Simulation summary

Compound; Theory; Internuclear separation of the reacting Ir–F bond in the first reactant [Å]; First-reactant Mayer bond order for the Ir–F bond that undergoes reaction; First reactant's Hirshfeld charge on iridium [e]; Length of the reacting H–N bond in the second reactant [Å]; Mayer bond index for the H-N bond that reacts in the second reactant
protonolysis reaction Ir(NH2)F5(g) + NH3(g) → Ir(NH2)2F4(g) + HF(g); ωB97X-D3(BJ); 1.86; 0.86; 0.74; 1.01; 1.00